Simulation summary

the reaction SiCl2N(CH3)2* → SiClN(CH3)2* + Cl* on Si-terminated TaSi2(10-12) by harmonic transition-state theory on RPBE//rev-vdW-DF2 (remark: the barrier may be far too high, as the path may not begin at the reactant's lowest pose) -> log10 of the forward rate constant in s⁻¹ (200 °C) 4.7, log10 of the forward rate constant in s⁻¹ (300 °C) 6.1, log10 of the forward rate constant in s⁻¹ (400 °C) 7.2, log10 of the backward rate constant in s⁻¹ (300 °C, per site at unit coverages) 6.0
dissociation of AlH(N(CH₃)₂)* into Al(N(CH₃)₂)* and H* on Al/Ni-terminated NiAl(110) by harmonic transition-state theory on rev-vdW-DF2 (remark: this method missed its lab check on barriers) -> log10 of the forward rate constant in s⁻¹ (200 °C) 11.2, log10 of the forward rate constant in s⁻¹ (300 °C) 11.7, log10 of the forward rate constant in s⁻¹ (400 °C) 12.1, log10 of the backward rate constant in s⁻¹ (300 °C, per site at unit coverages) 11.2
CH₂CHO* dissociation to CHCHO* + H* at the (111) surface of copper by harmonic transition-state theory on optB88-vdW//rev-vdW-DF2 (remark: the same calculation in rev-vdW-DF2 missed its lab check on barriers) -> log10 of the forward rate constant in s⁻¹ (200 °C) 1.6, log10 of the forward rate constant in s⁻¹ (300 °C) 3.6, log10 of the forward rate constant in s⁻¹ (400 °C) 5.0, log10 of the backward rate constant in s⁻¹ (300 °C, per site at unit coverages) 6.6
Rh(CO)₂* fragmentation step giving Rh(CO)* + CO* on a RhAl(110) slab with an Al/Rh mixed termination by harmonic transition-state theory on r2SCAN+rVV10//rev-vdW-DF2 (remark: the same calculation in rev-vdW-DF2 missed its lab check on barriers) -> log10 of the forward rate constant in s⁻¹ (200 °C) 6.8, log10 of the forward rate constant in s⁻¹ (300 °C) 8.0, log10 of the forward rate constant in s⁻¹ (400 °C) 8.8, log10 of the backward rate constant in s⁻¹ (300 °C, per site at unit coverages) 10.2
the reaction MoO2Br2* → MoOBr2* + O* on Si-terminated hexagonal MoSi2(10-11) by harmonic transition-state theory on rev-vdW-DF2 (remark: this method missed its lab check on barriers) -> log10 of the forward rate constant in s⁻¹ (200 °C) 5.1, log10 of the forward rate constant in s⁻¹ (300 °C) 6.5, log10 of the forward rate constant in s⁻¹ (400 °C) 7.5, log10 of the backward rate constant in s⁻¹ (300 °C, per site at unit coverages) 2.1, log10 of the reaction probability per collision from the gas (300 °C) 0.0
surface reaction SiHI(ads) → SiH(ads) + I(ads) on C49-TiSi₂(021) with Si termination (lattice parameters a < c < b) by harmonic transition-state theory on r2SCAN+rVV10//rev-vdW-DF2 (remark: the same calculation in rev-vdW-DF2 missed its lab check on barriers) -> log10 of the forward rate constant in s⁻¹ (200 °C) 10.0, log10 of the forward rate constant in s⁻¹ (300 °C) 10.5, log10 of the forward rate constant in s⁻¹ (400 °C) 10.8, log10 of the backward rate constant in s⁻¹ (300 °C, per site at unit coverages) 3.2
surface reaction Al(C₂H₅)Cl_ads → AlCl_ads + C₂H₅_ads at the Al-terminated (001) surface of θ-CuAl₂ by harmonic transition-state theory on RPBE//rev-vdW-DF2 -> log10 of the forward rate constant in s⁻¹ (200 °C) 6.5, log10 of the forward rate constant in s⁻¹ (300 °C) 7.6, log10 of the forward rate constant in s⁻¹ (400 °C) 8.4, log10 of the backward rate constant in s⁻¹ (300 °C, per site at unit coverages) 10.4
decomposition of chemisorbed or physisorbed CH₃O to surface-bound CH₃ and O on Si/Ti-terminated Ti₅Si₃(0001) by harmonic transition-state theory on rev-vdW-DF2 (remark: this method missed its lab check on barriers; the program warned about an electronic state) -> log10 of the forward rate constant in s⁻¹ (200 °C) 4.7, log10 of the forward rate constant in s⁻¹ (300 °C) 6.2, log10 of the forward rate constant in s⁻¹ (400 °C) 7.3
elementary step Al(C₂H₅)₃Cl* + TiCl₃* → Al(C₂H₅)₂Cl* + Ti(C₂H₅)Cl₃* on the Al-terminated (110) surface of γ-TiAl by harmonic transition-state theory on rev-vdW-DF2 (remark: this method missed its lab check on barriers; the barrier may be too low, as DFT didn't follow the whole path) -> log10 of the forward rate constant in s⁻¹ (200 °C, per site at unit coverages) 9.2, log10 of the forward rate constant in s⁻¹ (300 °C, per site at unit coverages) 9.8, log10 of the forward rate constant in s⁻¹ (400 °C, per site at unit coverages) 10.2, log10 of the backward rate constant in s⁻¹ (300 °C, per site at unit coverages) 4.3
the reaction C2H5* → CH3* + CH2* on Si-terminated Mo5Si3(110) by harmonic transition-state theory on r2SCAN+rVV10//rev-vdW-DF2 (remark: the same calculation in rev-vdW-DF2 missed its lab check on barriers) -> log10 of the forward rate constant in s⁻¹ (200 °C) -10.5, log10 of the forward rate constant in s⁻¹ (300 °C) -6.5, log10 of the forward rate constant in s⁻¹ (400 °C) -3.6, log10 of the backward rate constant in s⁻¹ (300 °C, per site at unit coverages) -7.7
decomposition of chemisorbed or physisorbed CH₃OH to surface-bound CH₃O and H on Ni/Si-terminated NiSi(111) by harmonic transition-state theory on RPBE//rev-vdW-DF2 -> log10 of the forward rate constant in s⁻¹ (200 °C) 10.9, log10 of the forward rate constant in s⁻¹ (300 °C) 11.2, log10 of the forward rate constant in s⁻¹ (400 °C) 11.5, log10 of the backward rate constant in s⁻¹ (300 °C, per site at unit coverages) -1.6, log10 of the reaction probability per collision from the gas (300 °C) -3.6
H₂* + F* -> HF* + H* step on the Mo(321) slab by harmonic transition-state theory on RPBE//rev-vdW-DF2 -> log10 of the forward rate constant in s⁻¹ (200 °C, per site at unit coverages) -1.1, log10 of the forward rate constant in s⁻¹ (300 °C, per site at unit coverages) 1.4, log10 of the forward rate constant in s⁻¹ (400 °C, per site at unit coverages) 3.1, log10 of the backward rate constant in s⁻¹ (300 °C, per site at unit coverages) 9.8
the reaction RuCp(CO)* → Ru(CO)* + (Cp)* on Ru(10-11) by harmonic transition-state theory on r2SCAN+rVV10//rev-vdW-DF2 (remark: the same calculation in rev-vdW-DF2 missed its lab check on barriers; DFT didn't follow the whole path) -> log10 of the forward rate constant in s⁻¹ (200 °C) 0.8, log10 of the forward rate constant in s⁻¹ (300 °C) 2.9, log10 of the forward rate constant in s⁻¹ (400 °C) 4.4, log10 of the backward rate constant in s⁻¹ (300 °C, per site at unit coverages) 0.6
the reaction NH* → H* + N* on Ir(111) precovered with 7.8 NH per nm², 1.03 nm² cell by harmonic transition-state theory on RPBE//rev-vdW-DF2 -> log10 of the forward rate constant in s⁻¹ (200 °C) 4.6, log10 of the forward rate constant in s⁻¹ (300 °C) 6.2, log10 of the forward rate constant in s⁻¹ (400 °C) 7.3, log10 of the backward rate constant in s⁻¹ (300 °C, per site at unit coverages) 4.9
dissociation step O₂(a) → 2 O(a) over Rh(111) with a Cp ligand density of 1.3 nm⁻², surface cell area 1.57 nm² by harmonic transition-state theory on optB88-vdW//rev-vdW-DF2 (remark: the same calculation in rev-vdW-DF2 missed its lab check on clean surfaces' barriers) -> log10 of the forward rate constant in s⁻¹ (200 °C) 12.6, log10 of the forward rate constant in s⁻¹ (300 °C) 12.7, log10 of the forward rate constant in s⁻¹ (400 °C) 12.7, log10 of the backward rate constant in s⁻¹ (300 °C, per site at unit coverages) -9.6
elementary step Ti(N(CH₃)₂)Cl₂* → TiCl₂* + N(CH₃)₂* over N–Ti-terminated TiN(100) by harmonic transition-state theory on r2SCAN+rVV10//rev-vdW-DF2 (remark: the same calculation in rev-vdW-DF2 missed its lab check on barriers) -> log10 of the forward rate constant in s⁻¹ (200 °C) -4.2, log10 of the forward rate constant in s⁻¹ (300 °C) -1.2, log10 of the forward rate constant in s⁻¹ (400 °C) 0.9, log10 of the backward rate constant in s⁻¹ (300 °C, per site at unit coverages) 5.5
Cl loss from adsorbed Mo(NH)Cl₂ to give Mo(NH)Cl* and Cl* on β-Mo₂N(001) with Mo/N termination by harmonic transition-state theory on rev-vdW-DF2 (remark: this method missed its lab check on barriers) -> log10 of the forward rate constant in s⁻¹ (200 °C) 12.4, log10 of the forward rate constant in s⁻¹ (300 °C) 12.4, log10 of the forward rate constant in s⁻¹ (400 °C) 12.4, log10 of the backward rate constant in s⁻¹ (300 °C, per site at unit coverages) 9.0
HCOO* dissociation to HCO* + O* at the (111) surface of nickel by harmonic transition-state theory on r2SCAN+rVV10//rev-vdW-DF2 (remark: the same calculation in rev-vdW-DF2 missed its lab check on barriers) -> log10 of the forward rate constant in s⁻¹ (200 °C) 1.6, log10 of the forward rate constant in s⁻¹ (300 °C) 3.5, log10 of the forward rate constant in s⁻¹ (400 °C) 4.8, log10 of the backward rate constant in s⁻¹ (300 °C, per site at unit coverages) 7.5
HfSi(210) surface reaction SiH₃Cl* → SiH₂Cl* + H* (Si-terminated slab, cell edges b < c < a) by harmonic transition-state theory on r2SCAN+rVV10//rev-vdW-DF2 (remark: the same calculation in rev-vdW-DF2 missed its lab check on barriers; it probably has a faster way to split) -> log10 of the forward rate constant in s⁻¹ (200 °C) 10.7, log10 of the forward rate constant in s⁻¹ (300 °C) 11.2, log10 of the forward rate constant in s⁻¹ (400 °C) 11.6, log10 of the backward rate constant in s⁻¹ (300 °C, per site at unit coverages) 11.1, log10 of the reaction probability per collision from the gas (300 °C) 0.0
elementary step NH₃* + I* → NH₂* + HI* on TiSi(210) with Si termination (b < c < a setting) by harmonic transition-state theory on optB88-vdW//rev-vdW-DF2 (remark: the same calculation in rev-vdW-DF2 missed its lab check on barriers; a lower minimum lies just before the saddle) -> log10 of the forward rate constant in s⁻¹ (200 °C, per site at unit coverages) -3.0, log10 of the forward rate constant in s⁻¹ (300 °C, per site at unit coverages) -0.2, log10 of the forward rate constant in s⁻¹ (400 °C, per site at unit coverages) 1.8
reaction ScCp2* + AlH3Cl* → ScHCp2* + AlH2Cl* on Al/Sc-terminated Al3Sc(111) by harmonic transition-state theory on optB88-vdW//rev-vdW-DF2 (remark: the same calculation in rev-vdW-DF2 missed its lab check on barriers; only an estimate, as no saddle converged) -> log10 of the forward rate constant in s⁻¹ (200 °C, per site at unit coverages) 11.1, log10 of the forward rate constant in s⁻¹ (300 °C, per site at unit coverages) 11.2, log10 of the forward rate constant in s⁻¹ (400 °C, per site at unit coverages) 11.4, log10 of the backward rate constant in s⁻¹ (300 °C, per site at unit coverages) 8.4
reaction TaCpN(CO)* → TaCpN* + CO* on N-terminated ε-TaN(10-11) by harmonic transition-state theory on rev-vdW-DF2 (remark: this method missed its lab check on barriers) -> log10 of the forward rate constant in s⁻¹ (200 °C) 6.9, log10 of the forward rate constant in s⁻¹ (300 °C) 7.9, log10 of the forward rate constant in s⁻¹ (400 °C) 8.7, log10 of the backward rate constant in s⁻¹ (300 °C, per site at unit coverages) 7.8
the reaction Al(C2H5)2* + TiCl4* → Al(C2H5)2Cl* + TiCl3* on Al-terminated Al3Ti(110) by harmonic transition-state theory on r2SCAN+rVV10//rev-vdW-DF2 (remark: the same calculation in rev-vdW-DF2 missed its lab check on barriers; may include the slab's own magnetism) -> log10 of the forward rate constant in s⁻¹ (200 °C, per site at unit coverages) 7.1, log10 of the forward rate constant in s⁻¹ (300 °C, per site at unit coverages) 8.1, log10 of the forward rate constant in s⁻¹ (400 °C, per site at unit coverages) 8.8, log10 of the backward rate constant in s⁻¹ (300 °C, per site at unit coverages) 10.2
the reaction Co(CO)2* → Co(CO)* + CO* on Si-terminated CoSi2(111) by harmonic transition-state theory on RPBE//rev-vdW-DF2 -> log10 of the forward rate constant in s⁻¹ (200 °C) 12.4, log10 of the forward rate constant in s⁻¹ (300 °C) 12.5, log10 of the forward rate constant in s⁻¹ (400 °C) 12.5, log10 of the backward rate constant in s⁻¹ (300 °C, per site at unit coverages) 7.5